Simulation summary

At the HSE level, a neutral vacant Sn site (VSn) (4-fold site) in Sn3Au2 [P63/mmc] (40 atoms/cell) shows a density of states within about 0.4 eV of the Fermi level of 0.363 states/eV per atom.
At the r²SCAN level, Pd substituting for Zn in Cu2ZnSnS4 [I-42m] (1 in 4) (remark: doubtful: the moment doesn't fit the electron count, so bands are partly filled on this k-mesh) shows a net spin moment of the cell of 0.621 μB and a largest spin moment on one atom of 0.202 μB.
At the HSE12s level, the (1 0 0) surface of Zn4Rh2Mg3 [C2/m] (8.3 Å slab) shows a work function of 3.70 eV.
According to DFT-LDA, a (11-20) film of BaAuGa2 (about 9 Å thick (on the ordered crystal's own axes)) has a density of states within about 0.2 eV of the Fermi level of 0.502 states/eV per atom.